Simulation summary

1. an interstitial N2 molecule in amorphous In-Ga-Zn oxide (In:Ga:Zn = 2:1:1), charge 0, as an N2 molecule, with N bonded to Zn at 2.40 Å, and N bonded to no metal: r²SCAN (remark: a learned potential made the glass) bond distance R_N–N 1.097 Å, harmonic frequency of the defect's highest localized mode with the host clamped 2349 cm⁻¹, mean Bader charge on those nitrogen atoms -0.06 e
2. clean a-Al2O3 surface, reaction Hf(NMe2)4 → Hf(NMe2)3* + NMe2* (Hf(NMe2)4 = tetrakis(dimethylamido)hafnium) at a full inhibitor layer of (dimethylamino)trimethylsilane (bound by SiMe3(NMe2) → SiC4H12N* + CH3*; 0.9 per nm²), 1.11 nm² cell: ωB97M-V//r2SCAN+rVV10 (remark: not checked against measurements; one patch of a glass that a learned potential made) reaction energy to the adsorbed products, relative to the separated reactants -1.00 eV